Calculations on a surface Al atom (bonded to 4 O; 3.0 Å below the adsorbate-free surface's top heavy atom) beside reacted Zr(NEtMe)4 (turned into C12H33N4Zr (with H from the slab, on O)) on amorphous Al2O3 with 7.2 OH groups/nm² (0.45 nm⁻² coverage) with PBEsol ΔSCF on r2SCAN+rVV10 geometries (remark: its lab check passed, but had no case like this; one small patch, and a learned potential made the glass; the surface is metastable, as it has a lower form; its calibration, in a metal, may not carry over; other products may be lower) yield a core-level Al 2p3/2 binding energy (from the vacuum level of the adsorbate-free surface, calibrated to one measured line) of 79.07 eV.

Calculations on a surface Al atom (bonded to 9 Al, and to Si of the adsorbate; 0.1 Å above the adsorbate-free surface's top heavy atom) beside intact adsorbed Si2Cl6 on bare Al(111) (coverage 0.91 per nm²) with PBEsol ΔSCF on r2SCAN+rVV10 geometries (remark: its lab check passed, but had no case like this; partly dissociated, with a bond stretched by over 18%; at best metastable, as a reacted form is lower) yield a core-level Al 2p3/2 binding energy (from the Fermi level, calibrated to one measured line) of 72.59 eV and a core-level Al 2p3/2 binding-energy shift (relative to the substrate's own line) of -0.05 eV.

Calculations on a surface Al atom (bonded to 3 N, and to O of the adsorbate; 0.1 Å above the adsorbate-free surface's top heavy atom) beside intact adsorbed hexafluoroacetylacetone (enol) on clean AlN(10-10) (1.08 nm⁻² coverage) with HSE06 ΔSCF on r2SCAN+rVV10 geometries (remark: its lab check passed, but had no case like this; its calibration, in a metal, may not carry over; at best metastable, as a reacted form is lower) yield a core-level Al 2p3/2 binding energy (from the vacuum level of the adsorbate-free surface, calibrated to one measured line) of 78.49 eV.